First-principles data

r2SCAN+rVV10 gives the etch step (*Si)2(*SiF)SiF + HF(g) → (*Si)(*SiF)SiF2 + *SiH (HF breaking the Si-Si back bond; doped with As; As in place of a subsurface Si, two bonds from the site) on silicon (100) surface in the 2×1 reconstruction with one fluorine atom at each end of every dimer (1.18 nm² supercell) (remark: a state is metallic, and so sensitive to the k-mesh; for very heavy doping, and the dopant's effect is uncertain by about 0.1 eV) a Δμ<sub>z</sub> per cell (surface with adsorbed products − initial surface, z pointing out of the surface) of -0.01 e Å.